Formula, Symmetry, Case, Functional, Remark, Formation enthalpy [eV]
tetragonal intermetallic TaNb14Sn, P4/mmm, "neutral Nb-site vacancy (site 4 of 5), 32-atom cell, from the pure elements", MACE-MPA-0 (machine-learned potential), -, 2.32
rhombohedral scandium germanide Sc3Ge2, R-3, "neutral Sc-site vacancy (13-fold site), 30-atom cell, Sc-rich", r²SCAN, -, 2.33
cubic tungsten nickel nitride W3Ni2N, P4132, "neutral W-site vacancy, 24-atom cell, from the pure elements", r²SCAN, -, 2.19
triclinic PbCdSeTe, P1, "neutral Te-on-Cd antisite defect (site 2 of 3), 36-atom cell, from the pure elements", r2SCAN-L, doubtful: it includes the strain energy of another functional's geometry, 1.68
monoclinic iridium rhodium silicide Ir3RhSi4, Pm, "neutral Si-site vacancy (site 3 of 4), 32-atom cell, from the pure elements", GGA-PBEsol, -, 3.56
hexagonal yttrium nickel aluminum boride YNi3AlB, P6/mmm, "neutral Al-on-Y antisite defect (next to 6 B, 12 Ni and 2 Y), 36-atom cell, from the pure elements", SevenNet-l3i5 (machine-learned potential), -, 1.44
orthorhombic intermetallic Pt3Sn2, Cmcm, "neutral H interstitial defect, 30-atom cell, Pt-rich", optB88-vdW, doubtful: it includes the strain energy of another functional's geometry, 0.60
tetragonal intermetallic MgLa2Cu3Zn4, P-4m2, "neutral Cu-on-Zn antisite defect (site 1 of 3), 40-atom cell, from the pure elements", HSE, doubtful: it includes the strain energy of another functional's geometry, 0.31
KBaSb, P31m, "neutral K vacancy, 27-atom cell, from the pure elements", r²SCAN, -, 1.61
MoOBr4, I4, "neutral O vacancy, 30-atom cell, from the pure elements", HSE, doubtful: it includes the strain energy of another functional's geometry, 2.48
orthorhombic Cu2ZnGeS2Se2, Fmm2, "neutral Cu-on-S antisite defect, 40-atom cell, from the pure elements", MACE-MPA-0 (machine-learned potential), -, 2.56
copper tin bromide Cu2SnBr6, -, "neutral Sn-on-Cu antisite defect in a sheet, 36-atom cell, from the pure elements", PET-OMat-S+D3(BJ) (machine-learned potential), -, -1.04
tetragonal indium bismuth telluride In3BiTe4, I4/mmm, "neutral Te-site vacancy (next to 2 Bi and 4 In), 32-atom cell, from the pure elements", HSE, doubtful: it includes the strain energy of another functional's geometry, 1.12
trigonal NbW2S3Se3, P3m1, "neutral W-site vacancy (site 2 of 2), 36-atom cell, from the pure elements", r2SCAN+rVV10, -, 5.30
Pd5HgSe, P4/mmm, "neutral Pd vacancy (12-fold site), 28-atom cell, from the pure elements", r2SCAN+SOC, -, 1.16
Ir2PtNiAl4, P4mm, "neutral Ni-on-Ir antisite (8-fold site), 32-atom cell, from the pure elements", GGA-PBEsol, -, 0.65
tetragonal CaPt2B2C, I4/mmm, "neutral Pt-on-B antisite defect, 30-atom cell, from the pure elements", GGA-PBEsol, -, 3.07
tetragonal intermetallic Ca2RhPt3Sn4, P-4m2, "neutral Pt-site vacancy (4-fold site), 30-atom cell, from the pure elements", r²SCAN, -, 1.34
trigonal Al6P2As3Sb, P3m1, "neutral P-on-As antisite defect (site 3 of 3), 48-atom cell, from the pure elements", MS2, doubtful: it includes the strain energy of another functional's geometry, -0.25
InGa7P2As6, Cmm2, "neutral In-on-Ga antisite (site 1 of 5), 32-atom cell, from the pure elements", AM05, doubtful: it includes the strain energy of another functional's geometry, 0.34
tetragonal magnesium iridium cobalt boride Mg2Ir5CoB2, P4/mbm, "neutral H interstitial defect, 40-atom cell, from the pure elements", optB88-vdW, doubtful: it includes the strain energy of another functional's geometry, 0.30
monoclinic cadmium mercury zinc sulfide Cd3Hg4ZnS8, Pm, "neutral S-site vacancy (site 3 of 8), 32-atom cell, from the pure elements", r2SCAN+SOC, doubtful: it includes the strain energy of another functional's geometry, 1.76
monoclinic ordered Hg0.25Zn0.75S, Pm, "neutral S-site vacancy (site 4 of 4), 32-atom cell, from the pure elements", HSE, -, 1.53
rhombohedral magnesium scandium hafnium oxide MgSc2HfO6, R3, "neutral Sc-site vacancy (site 1 of 2), 40-atom cell, from the pure elements", PET-OMat-S (machine-learned potential), -, 12.40